At the DFT-r2SCAN level, zinc blende Al0.67Sc0.33N with Mg on 12.5% of the cation sites and compensating vacancies on 4.17% of the N sites (stress-free, one quasi-random Al26Sc16Mg6N46 cell) (remark: not checked against measurements) shows a lattice parameter a of 4.602 Å. At the r2SCAN with spin–orbit coupling + Boltzmann transport with a constant mean free path level, YGa6 (P4/nbm) (r2SCAN structure) (remark: the same calculation in r2SCAN missed its lab check; so anisotropic that a polycrystal's value can lie far from the mean) shows an ordinary Hall coefficient for B ∥ a and ωcτ ≪ 1 at 295 K (RH < 0 for electrons) of -5.61 ×10⁻¹⁰ m³/C, a RH (ordinary, B → 0, B ∥ c, T = 295 K, negative if electron-like) of 1.14 ×10⁻¹⁰ m³/C and an ordinary ⟨RH⟩ (295 K, B → 0, orientation average) of -3.36 ×10⁻¹⁰ m³/C. At the ωB97X-D3(BJ) level, gaseous SbH2(NCO)⁻ (doublet, anion of: dihydrido(isocyanato)antimony) shows a zero point energy (ZPE) of 0.661 eV, a lowest harmonic frequency of 55 cm^-1 and a highest harmonic frequency of 2218 cm^-1. According to ωB97X-D3(BJ), gaseous Au(PF3) (name: (trifluorophosphine)gold) has a distance between the gold and phosphorus atoms of 2.290 Å. At the LAK on r2SCAN geometries level, an O atom (bonded to 3 In and 1 Ga; 2.46 Å from the defect) at an O vacancy holding one H (charge -1; as H on metal; the missing O was bonded to 4 In; nearest metals Ga at 1.7 Å, In at 1.7 Å, In at 1.8 Å, In at 3.2 Å and Zn at 3.6 Å) in amorphous InGaZnO_x (In/Ga/Zn molar ratio 4/1/1) (remark: such values missed their lab check; a learned potential made the glass; it may ionize in a larger cell; metals trap two of the electrons, and in HSE06 such forms are almost never as stable as charge +1) shows a ¹⁷O QCC (C_Q) of 4.24 MHz. At the DFT (LDA) level, a 5-layer stack of GaSe in AbbA BccB CaaC AbbA BccB stacking (stacking sequence read from the bottom up, capital letters denote anions) (remark: not checked against measurements) shows a lattice constant a (taken from the isolated layer and kept fixed) of 3.706 Å, a change in electrostatic potential from the bottom vacuum to the top vacuum of -119.5 mV and a vertical electric polarisation P_2D (upwards taken as positive) of -1.058 pC/m. According to r2SCAN+rVV10, Ca-Ta co-doped m-ZrO2 (P21/c), 3.12 cat% Ca and 6.25 cat% Ta (zero stress, one Zr29Ta2CaO64 special quasirandom structure (SQS)) (remark: not checked against measurements) has a ΔE relative to the polar Pca2_1 phase of -32.0 meV per formula unit. At the binary-encounter-Bethe (BEB) theory on Hartree-Fock orbitals with an ωB97M-V threshold level, gaseous Si(NCO)2 (name: bis(isocyanato)silicon) (remark: not checked against measurements) shows a maximum total electron-impact ionization cross section of 10.6 Å² and an incident electron energy at maximum ionization cross section of 86 eV. At the r2SCAN+rVV10 level, 4-atom rhodium nucleus on α-cristobalite SiO2(101) bearing 4.9 single (non-geminal) silanols per nm² (lowest-energy structure found, unreacted with the surface) (remark: this method missed its lab check; may include a change of the surface itself; rests on an intact structure that is metastable against reacting with the surface) shows an Eb = [n E_adatom/slab − E_cluster/slab − (n − 1) E_slab]/n of 1.52 eV, an energy required to detach a single atom from the cluster onto the bare surface as an isolated adatom of 2.44 eV, a per-atom energy with the bulk metal as zero of 3.00 eV, a mean adsorption energy per atom relative to free atoms (positive = exothermic) of 2.79 eV and an E_frag (2 + 2 atoms, fragments adsorbed) of 3.42 eV. At the LAK on r2SCAN geometries level, the 4H polytype of SiC (P6₃mc) in which gallium occupies 1.56% of the silicon sites (7.6×10²⁰ dopants per cm³) (dopants: neutral and periodic, site: hexagonal, neighbors: 4 C, lattice: undoped r2SCAN, site symmetry: 3m, SOC: off) (remark: not checked against measurements; another form is close in energy, and other methods may prefer it) shows a Fermi energy below the valence band edge for jellium doping of the pure host to the same hole density of 0.137 eV. According to DFT-HSE06, interstitial Ge in anatase TiO2 (I41/amd) (in the lowest form on its migration path) (remark: not checked against measurements) has an Ω_rel for q = +4 with EF at the valence-band maximum of 16.6 Å^3 and a relaxation volume in charge state +4 with the Fermi level at the conduction band minimum of 15.7 Å^3. According to B2GP-PLYP-D3(BJ)//ωB97X-D3(BJ), the gas-phase dissociative ionization e⁻ + SiF3(OMe) → SiF2(OMe)⁺ + F + 2 e⁻ (remark: not checked against measurements) has a thermochemical onset at 0 K of 14.79 eV. At the DFT-HSE06 level, Al_i in zinc-blende ZnSe (remark: the guest may have taken a host atom's site; this charge state isn't settled) shows a distance between Al and its nearest neighbor Zn in the +1 charge state of 2.40 Å. At the PBEsol on r2SCAN+rVV10 geometries level, a shorted capacitor of wurtzite Al0.67Sc0.33N (0001) between Pt(111) electrodes (8 cation planes thick, ordered alloy with zigzag chains of the rarer cation, at +2% biaxial strain, fcc Pt strained to fit the film, abrupt single-domain model) (remark: the same calculation in HSE06 missed its lab check) shows a Φn (P pointing away from the interface) of 1.30 eV, a Schottky barrier for electrons ΦBn (P toward the contact) of 1.40 eV, a hole Schottky barrier height with polarization pointing away from the interface of 1.00 eV and a Φp (P pointing toward the interface) of 0.91 eV. According to r2SCAN with spin–orbit coupling + Boltzmann transport with a constant mean free path, Nb3Be2 (P4/mbm) (at the r2SCAN equilibrium geometry) (remark: the same calculation in r2SCAN missed its lab check) has an ordinary Hall coefficient for B ∥ a and ωcτ ≪ 1 at 295 K (RH < 0 for electrons) of 1.48 ×10⁻¹⁰ m³/C, a RH (ordinary, B → 0, B ∥ c, T = 295 K, negative if electron-like) of 3.65 ×10⁻¹⁰ m³/C and an ordinary ⟨RH⟩ (295 K, B → 0, orientation average) of 2.20 ×10⁻¹⁰ m³/C. According to r2SCAN+rVV10, one W atom on free-standing monolayer 1H-WSe2 with a vacancy of one W and all its six Se neighbours (where it lands, in a periodic sheet of 74 atoms) has a highest occupied level relative to vacuum on the atom side of -5.20 eV and an E_LUMO − E_vac (atom side) of -4.52 eV. According to LAK on r2SCAN geometries, an O atom (bonded to 3 In; to 3 In and 1 Ga without the defect; 1.90 Å from the defect) at an O vacancy (charge +2; the missing O was bonded to 4 In; nearest metals In at 2.1 Å, In at 2.3 Å, In at 2.7 Å, In at 2.9 Å and In at 3.2 Å) in amorphous InGaZnO_x (In/Ga/Zn molar ratio 10/1/1) (remark: such values missed their lab check; a learned potential made the glass) has a ¹⁷O QCC (C_Q) of -2.90 MHz. According to r2SCAN+rVV10, a free-standing (011) film of 8 cation layers cut from monoclinic (P21/c) ZrO2 (2×1 cell, bare) (remark: this method missed its lab check) has an expansion (+) or contraction (−) of the 1–2 cation layer spacing relative to bulk (numbering starts at the outermost layer, both faces averaged) of -17.1 %, an expansion (+) or contraction (−) of the 2–3 cation layer spacing relative to bulk (numbering starts at the outermost layer, both faces averaged) of 5.9 %, an expansion (+) or contraction (−) of the 3–4 cation layer spacing relative to bulk (numbering starts at the outermost layer, both faces averaged) of -3.6 % and an expansion (+) or contraction (−) of the 4–5 cation layer spacing relative to bulk (numbering starts at the outermost layer, both faces averaged) of 1.8 %. According to HSE06 on r2SCAN geometries, an In atom (neighbours O at 2.03, 2.10, 2.15 and 2.23 Å; H at 1.83 Å; nearest metal Ga at 2.96 Å; 1.83 Å from the defect) at an O vacancy holding one H (charge +1; as H on metal; the missing O was bonded to 3 In; nearest metals In at 1.9 Å, In at 2.1 Å, In at 2.1 Å, Zn at 3.2 Å and Zn at 3.4 Å) in low-density amorphous InGaZnO4 (4.75 g/cm³) (remark: such values missed their lab check, which had only other elements; a learned potential made the glass) has a ¹¹⁵In C_Q of 224 MHz and an asymmetry parameter of the nuclear quadrupole interaction of 0.79. According to vdW-DF2, atomic O adsorbed on Pt(111), with a quarter layer of O in fcc hollows (2×2) (surface coverage 0.94 /nm²) (remark: not checked against measurements) has an adsorption energy (negative if bound) of -3.57 eV and a ΔE_ads relative to ½ O2(g) of -0.87 eV. At the ωB97M-V//ωB97X-D3(BJ) level, the gas-phase dissociation AsH(vinyl)⁺ → As(vinyl)⁺ + H (remark: not checked against measurements) shows a 0 K dissociation energy of 3.03 eV. According to HSE06 ΔSCF, a Si atom (bonded to 2 O at 1.61 to 1.63 Å and 2 Si at 2.32 to 2.35 Å; 2.3 Å from the defect's centre; 1.3 Å into the Si from the interface) at a regular Si-Si bond with added H (charge 0; spin moment 1 μB; 1.8 Å into the Si from the interface) in a stack of SiO2 on (001) silicon (model 2) (remark: atoms' shifts narrowly missed their lab check; one small model of the interface; the mean of any spin-split line; atoms move off their sites; the passivant doesn't stay bonded at the defect; the named bond stays whole, and another breaks; the frozen core made Si's shifts 12% too large in test molecules) has a Si 2p core-level shift relative to the same atom in the defect-free structure of -0.16 eV. According to ωB97X-D3(BJ), the gas-phase proton-transfer reaction GaF3 + CH3OH → Ga(CH3O)F2 + HF has a molar reaction entropy ΔrS at T = 298 K and p = 1 bar of 2.7 J/(mol K) and a zero-point energy correction to the reaction enthalpy of -5.9 kJ mol⁻¹. At the DFT-r2SCAN level, wurtzite GaN with B on 20.8% of the cation sites (stress-free, one quasi-random Ga38B10N48 cell) (remark: not checked against measurements) shows a static dielectric constant perpendicular to c at fixed strain of 9.97 and an εzz (static, z ∥ c) at constant strain of 11.78.